Computed values

Within vdW-DF-cx, B4C2Sn (R3m) is found to have a DOS within ~0.2 eV of EF of 0.166 states/eV per atom.